Calculated properties

GGA-PBEsol gives Pt_5 on clean β-Mo₂N(001) (lowest heaped or upright form) a minimum Pt-Pt interatomic distance in the cluster of 2.54 Å, a nearest-neighbor distance to a surface N atom of 1.98 Å, a Σq_Bader over the cluster atoms of -2.31 e, a Σm_Hirshfeld over the cluster atoms (spin only) of 0.0 Bohr magnetons and an E_adh, frozen free-cluster reference (positive = bound) of 17.10 eV.

HSE predicts that Ga on Ge's site in zinc-blende GeSi [F-43m] (with the pure elements as reservoirs) (remark: not checked against measurements) has a formation energy (EF = Eg/2) of 0.26 eV, a lowest-formation-energy charge state at midgap of -1 e, an E_f(q = 0, EF = E_VBM) of 0.69 eV and an E_f(q = -1, EF = E_VBM) of 0.81 eV.